DFT results

## a-InGaZnO (In:Ga:Zn = 1:4:1), Ga atom (bonded to 4 O; 3.85 Å from the defect) at interstitial H (charge +1; as a hydroxyl; nearest metals Ga at 2.3 Å, Zn at 2.3 Å, Ga at 2.4 Å, Ga at 2.5 Å and In at 2.8 Å)
r²SCAN results
remark: not checked against measurements; a learned potential made the glass; without the cell's charged background, about 0.2 eV higher per unit of positive charge; with the core hole its sign may differ
initial-state contribution to the Ga 1s binding energy shift from the average over Ga atoms in the defect-free film: -0.10 eV
initial-state gallium 1s core-electron binding energy minus that of the same atom without the defect: 0.11 eV